Simulation summary

## CdMgO₂ (Pmmn, orthorhombic), (1 0 0) face, t_film = 9.4 Å
HSE06 results
average nearest-neighbor distance ⟨d_NN⟩: 2.074 Å
film thickness (nucleus to nucleus): 7.812 Å
minimum interatomic distance: 1.950 Å

## ScNbSi (P4/nmm), (100) surface, 7.7 Å film
r2SCAN results
average nearest-neighbor distance ⟨d_NN⟩: 2.685 Å
film thickness (nucleus to nucleus): 5.700 Å
minimum interatomic distance: 2.634 Å

## CdO₃Zn₂ (I4/mmm, tetragonal), (1 1 0) face, t_film = 4.5 Å
r2SCAN results
average nearest-neighbor distance ⟨d_NN⟩: 2.122 Å
film thickness (nucleus to nucleus): 2.528 Å
minimum interatomic distance: 2.065 Å

## Hg5SeTe4 (Cm), (010) surface, 6.8 Å film
r2SCAN results
average nearest-neighbor distance ⟨d_NN⟩: 2.745 Å
film thickness (nucleus to nucleus): 5.051 Å
minimum interatomic distance: 2.619 Å

## Co₂NiRu₂Si₁₀, slab model of the (110) surface, thickness: approx. 9 Å, indexing: ordered cell, substitution: W for outermost Co
PBEsol results
average nearest-neighbor distance ⟨d_NN⟩: 2.326 Å
out-of-plane distance between the outermost atoms: 8.834 Å
distance from a substituted site to the nearest host atom in the film: 2.392 Å

## CSn₂Y₄ (I4/mmm, tetragonal), (1 0 0) face, t_film = 11.8 Å
r2SCAN results
average nearest-neighbor distance ⟨d_NN⟩: 2.656 Å
film thickness (nucleus to nucleus): 9.886 Å
minimum interatomic distance: 2.362 Å

## AuCuF₆ (P2₁/c, monoclinic), (0 1 0) face, t_film = 11.0 Å
PBEsol results
average nearest-neighbor distance ⟨d_NN⟩: 1.889 Å
film thickness (nucleus to nucleus): 10.85 Å
minimum interatomic distance: 1.730 Å

## TiMoC (I41md), (110) surface, 7.5 Å film
r2SCAN results
average nearest-neighbor distance ⟨d_NN⟩: 2.038 Å
film thickness (nucleus to nucleus): 5.953 Å
minimum interatomic distance: 1.968 Å

## Co₇Ti₆ (R-3m, rhombohedral), (10-11) face, t_film = 4.0 Å
r2SCAN results
remark: doubtful
average nearest-neighbor distance ⟨d_NN⟩: 2.413 Å
film thickness (nucleus to nucleus): 3.565 Å
minimum interatomic distance: 2.359 Å

## CGePb₂ (R3m, rhombohedral), (11-20) face, t_film = 6.1 Å
PBEsol results
average nearest-neighbor distance ⟨d_NN⟩: 2.185 Å
film thickness (nucleus to nucleus): 5.427 Å
minimum interatomic distance: 1.307 Å

## Cd₅SeTe₄ (I-4m2, tetragonal), (1 0 0) face, t_film = 4.5 Å
r2SCAN results
average nearest-neighbor distance ⟨d_NN⟩: 2.715 Å
film thickness (nucleus to nucleus): 2.996 Å
minimum interatomic distance: 2.578 Å

## Ge₃Mo₂ (C2/m, monoclinic), (0 0 1) face, t_film = 8.0 Å
r2SCAN results
average nearest-neighbor distance ⟨d_NN⟩: 2.562 Å
film thickness (nucleus to nucleus): 6.724 Å
minimum interatomic distance: 2.497 Å

## Al₄InP₃Sb₂ (R3m, rhombohedral), (11-20) face, t_film = 8.2 Å
HSE06 results
average nearest-neighbor distance ⟨d_NN⟩: 2.420 Å
film thickness (nucleus to nucleus): 7.283 Å
minimum interatomic distance: 2.309 Å

## AgCd₂GaO₄ (I-42m, tetragonal), (1 0 0) face, t_film = 12.8 Å
r2SCAN results
average nearest-neighbor distance ⟨d_NN⟩: 1.972 Å
film thickness (nucleus to nucleus): 12.33 Å
minimum interatomic distance: 1.801 Å

## AsSe₃Sn (R3m, rhombohedral), 2D slab, number of layers: 1
r²SCAN+D3(BJ) results
average nearest-neighbor distance ⟨d_NN⟩: 2.700 Å
out-of-plane distance between the outermost atoms: 6.620 Å
a-axis length: 3.843 Å

## AgCoY₂ (P4/mmm, tetragonal), (1 1 0) face, t_film = 9.5 Å
PBEsol results
average nearest-neighbor distance ⟨d_NN⟩: 2.763 Å
film thickness (nucleus to nucleus): 7.214 Å
minimum interatomic distance: 2.589 Å